Simulation summary

monoclinic In₂Mo₅O₁₀ [C2/m]
functional: DFT (r2SCAN)
heat of formation: -1.70 eV atom⁻¹

hexagonal WN₂ [P6₄22]
functional: r2SCANh
heat of formation: -0.25 eV atom⁻¹

orthorhombic Rb₃VSe₄ [Pnma]
functional: r2SCAN+rVV10
heat of formation: -1.27 eV atom⁻¹

orthorhombic Ga₃Al₄SbAs₆ [Imm2]
functional: hybrid DFT (HSE06)
heat of formation: -0.50 eV atom⁻¹

GeV2MoO10 [P-1]
functional: r2SCAN+U
heat of formation: -2.08 eV atom⁻¹

RbTaNb2O8 [Cmcm]
functional: r2SCAN+rVV10
heat of formation: -2.93 eV atom⁻¹

hexagonal Ca₁₀V₆O₂₅ [P6̄]
functional: r2SCAN+U
heat of formation: -3.03 eV atom⁻¹

Pb₂Rh₂O₇ pyrochlore
functional: DFT (r2SCAN)
heat of formation: -1.11 eV atom⁻¹

MgZn4S5 [Pmn21]
functional: DFT (r2SCAN)
heat of formation: -1.08 eV atom⁻¹

Ge18AsN23 [Pm]
functional: hybrid DFT (HSE06)
heat of formation: -0.03 eV atom⁻¹

orthorhombic SrAl₂S₄ [Cccm]
functional: DFT (r2SCAN)
heat of formation: -0.94 eV atom⁻¹

AlVO3 [R3c]
functional: DFT (r2SCAN)
heat of formation: -2.92 eV atom⁻¹

cubic Bi₂O₃ [P2₁3]
functional: DFT (r2SCAN)
heat of formation: -1.21 eV atom⁻¹
experimental value: Bi2O3 (P21/c): formation enthalpy -138 kcal/mol, or -1.2 eV/atom (298 K)

Ba3GaN3 [P63/m]
functional: r2SCAN+rVV10
heat of formation: -0.76 eV atom⁻¹

ScHf2Ti6N11 [C2/m]
functional: DFT (r2SCAN)
heat of formation: -1.84 eV atom⁻¹

monoclinic ordered Cs₂Mg₀.₅Cd₂.₅TeS₃ [P2₁]
functional: r2SCAN+rVV10
heat of formation: -1.09 eV atom⁻¹